DFT results

We ran HSE on cadmium(II) selenide in #152 and found that its calculated E_gap is 1.24 eV. When CdSe (P63mc) is measured, the band gap is 1.75 eV (n-type).